First-principles data

PbTiO3(210) (P4mm) on a Ba2PbO4(001) (I4/mmm) substrate | r2SCAN+rVV10 | work of separation: 1.74 J/m² | shortest distance across: 1.85 Å | interface dipole: 2.49 eV